DFT results

crystal & space group & system & functional & remark & result \\
\hline
Y2Co3Ge & R-3m & neutral C interstitial, 24-atom cell & DFT (LDA) & - & spin polarisation near the Fermi level -1.32 %; total spin moment m_s of the cell 0.256 μ_B; largest local spin magnetic moment μ_spin 0.106 μ_B \\
Zr4TaNb4V3N4 & I4mm, No. 107 & - & DFT (r2SCAN) & - & ΔE_f -0.96 eV per atom \\
Ba2IrO4 & I4/mmm, No. 139 & C at the O position (C_O) (next to 1 Ir), 1/20 substitution & DFT (r2SCAN) & - & lattice parameter a 4.034 Å; c 13.42 Å; mean separation between the doped site and its nearest neighbour (NN) 1.732 Å; change in average atomic volume 1.702 % \\
ScHfPd4Ga2 & P-6m2, No. 187 & neutral O at an interstitial site (O_i), pure-element reservoirs, 32-atom supercell & DFT (r2SCAN) & - & formation energy -2.71 eV \\
Mg4Zn4S7Se & Pm, No. 6 & neutral S vacancy (V_S) (site 2 of 7), pure-element reservoirs, 32-atom supercell & MS-PBEl & doubtful: it includes the strain energy of another functional's geometry & formation energy 3.77 eV \\
MgIrGe & P4/nmm, No. 129 & - & PET-OMat-S (machine-learned potential) & - & average volume per atom 17.6 Å³/atom \\
Cs2IrCl4Br2 & I4/mmm, No. 139 & - & DFT-PBEsol & - & incompressibility 12 GPa \\
Hf2MnIr2NiAl2 & P-4m2, No. 115 & - & DFT (LDA) & - & calculated energy band gap 0.00 eV \\
ZnSnAsSb & I212121, No. 24 & - & DFT-PBEsol & - & ΔE_f -0.06 eV per atom \\
Mg3HgSe4 & P-43m, No. 215 & Sb at the Se position (Sb_Se), 1/16 substitution & hybrid DFT (HSE06) & - & total spin moment m_s of the cell 1 μ_B; largest local spin magnetic moment μ_spin 0.304 μ_B \\
VMo2 & C2/m, No. 12 & - & DFT-PBEsol & - & lowest zone-centre optic mode frequency (negative when imaginary) 189.6 1/cm \\
AgHS & Aem2 & sheet, 4 layers & r²SCAN+D3(BJ) & - & ionization potential 5.43 eV \\
MgLaNiAl & Cmc21, No. 36 & (110) facet, 7.9 Å thick layer & r²SCAN+rVV10 & - & calculated energy band gap 0.00 eV \\
6R-tantalum(IV) sulfide & R3m, No. 160 & Bi at the S position (Bi_S) (site 4 of 4), 1/16 substitution & HSE06+D3(BJ) & - & substitutional energy 2.14 eV \\
Mg7InSn2 & I4/mmm & (100) surface, 9.6 Å film & PET-OMat-S (machine-learned potential) & - & surface energy γ 0.52 J m⁻² \\
YNi3AlB & P6/mmm, No. 191 & neutral Al antisite on the Y site (Al_Y) (next to 6 B, 12 Ni and 2 Y), supercell of 36 atoms & DFT (r2SCAN) & - & average outward displacement of the defect's nearest neighbors -0.060 Å; largest host-atom relaxation distance 0.160 Å \\